Lu3ScB8 in P6/mmm (biaxially strained by +2% in the (11-20) plane) was studied in OFR2, where its average volume per atom equals 11 Å³ per atom.
Within PBEsol, In2AlP2As in I-4m2 is found to have an average volume per atom of 24 Å³ per atom.